Q: What does transition-state theory on RPBE with r2SCAN+rVV10's prefactor give for a single Ir adatom on the Ir_0.75Mo_0.25 surface alloy on Ir(111) (alloyed in the top layer only) (remark: not checked against measurements; the added element's arrangement is assumed)?
A: The jump rate per path along the easiest diffusion direction at 25 °C is 0.029 s⁻¹, the jump rate per path along the easiest diffusion direction at 100 °C is 19 s⁻¹, the jump rate per path along the easiest diffusion direction at 250 °C is 29000 s⁻¹ and the jump rate per path along the easiest diffusion direction at 400 °C is 1.7e+06 s⁻¹.

Q: What does LDA on r2SCAN+rVV10 geometries give for a zero-bias MIM junction of FE Hf₀.₅Zr₀.₅O₂(001) (Pca2_1) with W(110) on both sides (8 cation planes thick, ordered alloy, bcc W strained to fit the film, abrupt single-domain model, polarization counted from cubic fluorite, with Ti in place of all the outermost cations at its top interface, polarized away from the top interface) (remark: not checked against measurements)?
A: The top-interface n-type SBH change from its stoichiometric value is 0.19 eV.

Q: What does transition-state theory with Eckart tunneling on ωB97M-V//ωB97X-D3(BJ) give for the gas-phase ligand exchange SiCl4 + AlH3 → SiHCl3 + AlH2Cl (remark: not checked against measurements)?
A: The log10 of the ratio of reaction rate to collision rate at 100 °C in the high-pressure limit is -5.7, the log10 of the ratio of reaction rate to collision rate at 200 °C in the high-pressure limit is -5.3, the log10 of the ratio of reaction rate to collision rate at 300 °C in the high-pressure limit is -5.1 and the log10 of the ratio of reaction rate to collision rate at 400 °C in the high-pressure limit is -4.9.

Task: estimate the B3LYP-D4/C-PCM result for the aqueous cleavage of the Si-O bond of Si(OH)3-OSiH3 (a cluster model of SiO2) by HF2⁻ (3 further explicit waters, etchant at 1 mol/L, associative path) (remark: this method missed its lab check).
Answer: rise in G at 25 °C evaluated between the same two points as the ωB97M-V barrier 51.4 kJ mol⁻¹